DFT results

RPBE//rev-vdW-DF2 predicts that the reaction Ir(acac)3* → Ir(CH3C(O)CC(CH3)O)(acac)2* + H* on Ir(211) precovered with 5.5 CH3 per nm² (1.82 nm² cell, acac: acetylacetonate) (remark: the reactant is unbound in this method, so this means little) has an activation barrier relative to the adsorbed reactant of 0.91 eV.

RPBE//rev-vdW-DF2 predicts that the reaction AlH3(N(CH3)3)* → AlH2(N(CH3)3)* + H* on Ru(0001) precovered with 2.5 acac per nm² (1.59 nm² cell, acac: acetylacetonate) (remark: the top lies below the separated reactants or products) has an activation barrier relative to the adsorbed reactant of -0.21 eV and an apparent activation energy relative to the gas-phase reactant of -1.81 eV.

rev-vdW-DF2 predicts that the reaction NiCp(NO)* → Ni(Cp)* + NO* on Ni/Si-terminated NiSi(111) precovered with 2.6 H per nm² (A = 1.16 nm²) (remark: this method missed its lab check on clean surfaces' barriers; the layer rearranges into a higher form than its reference, and a lower one may exist) has an activation barrier relative to the adsorbed reactant of 0.21 eV, an apparent activation energy relative to the gas-phase reactant of -2.06 eV and an E<sub>TS</sub>(covered) − E<sub>TS</sub>(clean), both relative to the gas phase of 0.43 eV.

rev-vdW-DF2 predicts that the OH* → H* + O* step on Si-terminated Mo<sub>3</sub>Si(110) carrying a preadsorbed oxygen density of 11.8 per nm² (A = 1.35 nm²) (remark: this method missed its lab check on clean surfaces' barriers; the surface itself rearranges; the layer has a lower arrangement that the search missed; the layer rearranges into a higher form than its reference, and a lower one may exist) has an activation barrier relative to the adsorbed reactant of 1.43 eV.

r²SCAN+rVV10//rev-vdW-DF2 gives CHNH(ads) → CNH(ads) + H(ads) on Al-terminated D023-ZrAl<sub>3</sub>(110) (remark: the same calculation in rev-vdW-DF2 missed its lab check; a much lower path may exist) an activation barrier relative to the adsorbed reactant of 1.50 eV.

optB88-vdW//rev-vdW-DF2 predicts that the dissociation of Si<sub>3</sub>H<sub>8</sub>* into SiH<sub>3</sub>SiH<sub>2</sub>SiH<sub>2</sub>* and H* on the Si-terminated C54 TiSi<sub>2</sub>(111) surface precovered with 8.8 Br atoms/nm² (A = 1.36 nm²) (remark: the same calculation in rev-vdW-DF2 missed its lab check on clean surfaces' barriers; the surface itself rearranges; the layer rearranges into a lower form than its reference; it may split as it lands; the layer has a lower arrangement that the search missed; counts from the reactant's rearranged layer; the top may be too high, as its layer is in a higher form than the reactant's; the search may have missed a lower arrangement of the layer; may include a further rebuilding of the surface; the layer is metastable) has an activation barrier relative to the adsorbed reactant of 2.32 eV.

r²SCAN+rVV10//rev-vdW-DF2 gives the surface reaction AlHI_ads → AlH_ads + I_ads on IrAl(110), Al/Ir termination (remark: the same calculation in rev-vdW-DF2 missed its lab check; a bond is so stretched that an adsorbate may be little more than its pieces) an activation barrier relative to the adsorbed reactant of 0.78 eV.

r²SCAN+rVV10//rev-vdW-DF2 gives Si2Cl6* dissociation to SiCl2SiCl3* + Cl* on the CoSi2(110) surface exposing both Co and Si (remark: the same calculation in rev-vdW-DF2 missed its lab check; DFT didn't follow the whole path) an activation barrier relative to the adsorbed reactant of 0.43 eV and an apparent activation energy relative to the gas-phase reactant of -0.24 eV.

RPBE//rev-vdW-DF2 gives the loss of H from Rh(acac)(CO)<sub>2</sub>* to give Rh(CH<sub>3</sub>C(O)CHC(CH<sub>2</sub>)O)(CO)<sub>2</sub>* and H* on Rh(211) precovered by Al at 5.6 per nm² (1.78 nm² cell, acac: acetylacetonate) (remark: it may split as it lands) an activation barrier relative to the adsorbed reactant of 1.40 eV.

rev-vdW-DF2 gives the reaction AlH2(N(CH3)2)* → AlH(N(CH3)2)* + H* on Al/Cu-terminated η2-CuAl(001) (axes b < c < a) (remark: this method missed its lab check) an activation barrier relative to the adsorbed reactant of 0.66 eV and an apparent activation energy relative to the gas-phase reactant of -1.93 eV.

r²SCAN+rVV10//rev-vdW-DF2 predicts that Al(C<sub>2</sub>H<sub>5</sub>)<sub>3</sub>Cl* → Al(C<sub>2</sub>H<sub>5</sub>)<sub>3</sub>* + Cl* on the Al-terminated NiAl(100) surface (remark: the same calculation in rev-vdW-DF2 missed its lab check) has an activation barrier relative to the adsorbed reactant of 0.75 eV.

optB88-vdW//rev-vdW-DF2 gives the reaction Si2Cl6* → 2 SiCl3* on Si-terminated tetragonal MoSi2(112) precovered with 3.2 N(CH3)2 per nm² (A = 1.24 nm²) (remark: the same calculation in rev-vdW-DF2 missed its lab check on clean surfaces' barriers; DFT didn't follow the whole path; further bonds break past the saddle) an activation barrier relative to the adsorbed reactant of 1.65 eV and an apparent activation energy relative to the gas-phase reactant of 0.84 eV.

rev-vdW-DF2 predicts that Al(C<sub>2</sub>H<sub>5</sub>)<sub>3</sub>* ⟶ Al(C<sub>2</sub>H<sub>5</sub>)<sub>2</sub>* + C<sub>2</sub>H<sub>5</sub>* on Al/Rh-terminated RhAl(110) with a PF<sub>3</sub> areal density of 3.0 per nm² (A = 1.01 nm²) (remark: this method missed its lab check on clean surfaces' barriers; a bond is so stretched that an adsorbate may be little more than its pieces; the layer rearranges into a higher form than its reference, and a lower one may exist; an adsorbed state may be short-lived; it may split as it lands) has an activation barrier relative to the adsorbed reactant of 0.22 eV.

optB88-vdW//rev-vdW-DF2 gives the reaction BI3* → BI2* + I* on Mo(321) (remark: the same calculation in rev-vdW-DF2 missed its lab check; an adsorbate has partly split; the saddle is mainly another motion than the bond's breaking; a reactant or product has no intact minimum; further bonds break past the saddle) an activation barrier relative to the adsorbed reactant of 0.17 eV.

optB88-vdW//rev-vdW-DF2 predicts that CCCHCCF<sub>2</sub>* dissociating to CCCHCCF* + F* on Al/Cu-terminated θ-CuAl<sub>2</sub>(101) (remark: the same calculation in rev-vdW-DF2 missed its lab check; the saddle has no imaginary mode on a rigid slab) has an activation barrier relative to the adsorbed reactant of 0.59 eV.

RPBE//rev-vdW-DF2 gives the surface reaction CH<sub>2</sub>CHCHCH_ads → CHCHCHCH_ads + H_ads on HfN(100), Hf/N termination an activation barrier relative to the adsorbed reactant of 1.13 eV.

r²SCAN+rVV10//rev-vdW-DF2 predicts that SiHCl<sub>3</sub>* → SiHCl<sub>2</sub>* + Cl* over RuSi(110) in the CsCl structure type, Ru/Si-terminated, carrying 3.1 PF<sub>3</sub>/nm² (A = 0.97 nm²) (remark: the same calculation in rev-vdW-DF2 missed its lab check on clean surfaces' barriers; the path may rise further; only an estimate, as no saddle converged) has an activation barrier relative to the adsorbed reactant of 0.38 eV, a transition-state energy relative to the separately adsorbed products of 1.15 eV and an apparent activation energy relative to the gas-phase reactant of -0.13 eV.

r²SCAN+rVV10//rev-vdW-DF2 predicts that the elementary step NiCl<sub>2</sub>* → NiCl* + Cl* on the Cl-precovered (8.7 per nm²) Si-terminated NiSi<sub>2</sub>(111) surface (A = 1.15 nm²) (remark: the same calculation in rev-vdW-DF2 missed its lab check on clean surfaces' barriers; the surface itself rearranges; the saddle has no imaginary mode on a rigid slab) has an activation barrier relative to the adsorbed reactant of 0.62 eV.

optB88-vdW//rev-vdW-DF2 predicts that the surface reaction CH<sub>4</sub>_ads → CH<sub>3</sub>_ads + H_ads on RuAl(110), Al/Ru termination (remark: the same calculation in rev-vdW-DF2 missed its lab check) has an activation barrier relative to the adsorbed reactant of 0.69 eV and an apparent activation energy relative to the gas-phase reactant of 0.47 eV.

rev-vdW-DF2 gives the reaction CH4* → CH3* + H* on Si-terminated tetragonal WSi2(112) precovered with 4.8 CH3 per nm² (A = 1.24 nm²) (remark: this method missed its lab check on clean surfaces' barriers) an activation barrier relative to the adsorbed reactant of 2.15 eV, a transition-state energy relative to the separately adsorbed products of 1.48 eV, an apparent activation energy relative to the gas-phase reactant of 2.02 eV and an E<sub>TS</sub>(covered) − E<sub>TS</sub>(clean), both relative to the gas phase of 0.74 eV.

r²SCAN+rVV10//rev-vdW-DF2 gives the reaction Ta((CH3)3CN)(N(CH3)2)2(NH)* → Ta((CH3)3CN)(N(CH3)2)(NH)* + N(CH3)2* on N-terminated ε-TaN(10-11) (remark: the same calculation in rev-vdW-DF2 missed its lab check) an activation barrier relative to the adsorbed reactant of 0.55 eV.

rev-vdW-DF2 predicts that the reaction Al(CH2CHCH2)(N(CH3)2)2* → Al(CH2CHCH2)(N(CH3)2)* + N(CH3)2* on Al-terminated Ni2Al3(10-11) (remark: this method missed its lab check) has an activation barrier relative to the adsorbed reactant of 0.66 eV and an apparent activation energy relative to the gas-phase reactant of -2.77 eV.

r²SCAN+rVV10//rev-vdW-DF2 gives the reaction H2* → 2 H* on Si-terminated MnP-type RhSi(011) (axes b < a < c) precovered with 12.6 Si per nm² (A = 1.58 nm²) (remark: the same calculation in rev-vdW-DF2 missed its lab check on clean surfaces' barriers; the search may have missed a lower arrangement of the layer) an activation barrier relative to the adsorbed reactant of 0.63 eV, a transition-state energy relative to the separately adsorbed products of 1.51 eV, an apparent activation energy relative to the gas-phase reactant of 0.56 eV and an E<sub>TS</sub>(covered) − E<sub>TS</sub>(clean), both relative to the gas phase of 0.47 eV.

optB88-vdW//rev-vdW-DF2 predicts that Si<sub>3</sub>H<sub>8</sub>* → SiH<sub>3</sub>SiH<sub>2</sub>* + SiH<sub>3</sub>* on Si-terminated NbSi<sub>2</sub>(10-12) with 3.9 N(CH<sub>3</sub>)<sub>2</sub> nm⁻² preadsorbed (A = 1.53 nm²) (remark: the same calculation in rev-vdW-DF2 missed its lab check on clean surfaces' barriers; an adsorbed state may be short-lived; it may split as it lands; the surface itself rearranges; the layer rearranges into a higher form than its reference, and a lower one may exist; only an estimate, as no saddle converged) has an activation barrier relative to the adsorbed reactant of 1.23 eV.

rev-vdW-DF2 predicts that *CH<sub>2</sub>CHCH<sub>2</sub> → *CH<sub>2</sub>CHCH + *H over Pt(111) (remark: this method missed its lab check) has an activation barrier relative to the adsorbed reactant of 0.84 eV.

r²SCAN+rVV10//rev-vdW-DF2 gives conversion of the ring species cyclo[CH(O)CHCHCHCHCH]* to cyclo[CCHCH(O)CHCHCH]* with release of H* onto W(110) (remark: the same calculation in rev-vdW-DF2 missed its lab check) an activation barrier relative to the adsorbed reactant of 0.64 eV.

optB88-vdW//rev-vdW-DF2 gives the reaction SiH3CH3* → SiH2CH3* + H* on Si-terminated PtSi(011) (axes b < a < c) precovered with 3.8 CH3 per nm² (A = 1.58 nm²) (remark: the same calculation in rev-vdW-DF2 missed its lab check on clean surfaces' barriers) an activation barrier relative to the adsorbed reactant of 0.63 eV, a transition-state energy relative to the separately adsorbed products of 1.84 eV and an apparent activation energy relative to the gas-phase reactant of 0.21 eV.